First-principles data

Zr3Ti2Ir3 [P63/mcm] by DFT (r2SCAN) => density of states within about 0.4 eV of the Fermi level 0.934 states/eV per atom
LaAgIn5 [P4/mmm], neutral La-on-Ag antisite defect (La_Ag), 28 atoms per supercell by DFT-PBEsol => density of states within about 0.4 eV of the Fermi level 0.515 states/eV per atom
TaNb2Ge6 [C222] by hybrid DFT (HSE06) => density of states within about 0.4 eV of the Fermi level 0.284 states/eV per atom
niobium metal (Nb) [Im-3m], substitutional Fe atom (Fe_Nb), substitution level 1/32 by WC => density of states within about 0.4 eV of the Fermi level 1.329 states/eV per atom
La4AuBr5 [C2/m], Te dopant on a Br site (Te_Br) (site 2 of 3), substitution level 1/15 by HSEsol => density of states within about 0.4 eV of the Fermi level 0.350 states/eV per atom
MgHfZn2 [Fm-3m], Li dopant on a Mg site (Li_Mg), substitution level 1/8 by DFT-PBEsol => density of states within about 0.4 eV of the Fermi level 0.313 states/eV per atom
Mn2AuS4 [Fd-3m], Cu substituting for Au, 1 in 4 by HISS => density of states within about 0.4 eV of the Fermi level 0.226 states/eV per atom, spin polarisation near the Fermi level 98.07 %, net spin moment of the cell 28 μB, largest spin moment on one atom 4.062 μB
Hf2O [P42/mnm] by hybrid DFT (HSE06) => density of states within about 0.4 eV of the Fermi level 0.336 states/eV per atom
Pt5PdAg2 [C2/m], neutral Pd vacancy, 32-atom cell by DFT-PBEsol => density of states within about 0.4 eV of the Fermi level 1.076 states/eV per atom
Fe7Co5Ni2 [P4/mmm], Al dopant on a Co site (Al_Co) (site 2 of 3), Al doping level: 20% by DFT-PBEsol => density of states within about 0.4 eV of the Fermi level 0.979 states/eV per atom, spin polarisation near the Fermi level -62.06 %, net spin moment of the cell 25.59 μB, largest spin moment on one atom 2.774 μB
Sr2NiAuN [P4/mmm], neutral vacancy on the N sublattice (V_N), 30 atoms per supercell by DFT (r2SCAN) => density of states within about 0.4 eV of the Fermi level 0.518 states/eV per atom
Ta4IrC2 [Cmcm], neutral vacancy on the Ta sublattice (V_Ta) (4-fold site), 42 atoms per supercell by rev-vdW-DF2 => density of states within about 0.4 eV of the Fermi level 0.492 states/eV per atom
AlB2-type titanium diboride [P6/mmm], Cl dopant on a B site (Cl_B), substitution level 1/16 by TPSS => density of states within about 0.4 eV of the Fermi level 0.355 states/eV per atom
Y6RuIn2 [P31m], Zr substituting for Y (14-fold site), 1 in 18 by HSEsol => density of states within about 0.4 eV of the Fermi level 0.904 states/eV per atom
Sc3AuIn2 [P4/mmm], Ga dopant on an In site (Ga_In), substitution level 1/8 by WC => density of states within about 0.4 eV of the Fermi level 0.828 states/eV per atom
Ca4Bi2Sb [I-42d], neutral Sb-on-Bi antisite, 28-atom cell by DFT (r2SCAN) => density of states within about 0.4 eV of the Fermi level 0.582 states/eV per atom
La6As2P3Se [P-1], Si substituting for As, 1 in 6 by DFT-PBEsol (remark: doubtful: the average over energy may be far from the value at the Fermi level itself, and can even change the other way) => density of states within about 0.4 eV of the Fermi level 0.237 states/eV per atom
La6AlBi [P4/mmm], neutral vacancy on the La sublattice (V_La) (next to 4 Bi and 8 La), 32 atoms per supercell by hybrid DFT (HSE06) => density of states within about 0.4 eV of the Fermi level 1.024 states/eV per atom
Ta2AlC MAX phase [P63/mmc] by DFT (r2SCAN) => density of states within about 0.4 eV of the Fermi level 0.288 states/eV per atom
TaNbIn [I4mm], Pb dopant on an In site (Pb_In), substitution level 1/9 by DFT-PBEsol => density of states within about 0.4 eV of the Fermi level 0.758 states/eV per atom
Hf6Zr2CN7 [Pmmm], neutral vacancy on the Hf sublattice (V_Hf) (site 1 of 4), 32 atoms per supercell by r2SCAN+SOC => density of states within about 0.4 eV of the Fermi level 0.241 states/eV per atom
Pd12Zn3Bi [P4/mmm], Mg dopant on a Zn site (Mg_Zn) (site 2 of 2), substitution level 1/6 by AM05 => density of states within about 0.4 eV of the Fermi level 0.769 states/eV per atom
MgScZr2 [Pmm2], neutral vacancy on the Zr sublattice (V_Zr) (next to 2 Mg, 4 Sc and 6 Zr), 32 atoms per supercell by DFT-PBEsol => density of states within about 0.4 eV of the Fermi level 1.192 states/eV per atom
RuSn2 [I4/mcm], Ca dopant on a Sn site (Ca_Sn), substitution level 1/16 by r2SCAN+SOC => density of states within about 0.4 eV of the Fermi level 0.619 states/eV per atom